Simulation summary

FeNi₂ (space group Immm, no. 71)
functional: r2SCAN
formation energy: -0.09 eV/atom

Zr₇C₆ (space group R3̄, no. 148), dilute Cu dopant
functional: PBEsol
Cu solution enthalpy: 2.06 eV
enthalpy of solution of Cu at saturation: 2.22 eV
ΔV_rel(Cu): 9.2 Å^3
enthalpy of solution at saturation relative to that from the pure element: 0.16 eV

IrPt (space group Pmmn, no. 59)
functional: revTPSS
net magnetization: 0.00 μ_B/atom

FeMoN₂(101̄4) (space group P6₃/mmc, no. 194)
functional: r2SCAN
surface energy γ: 2.22 J m-2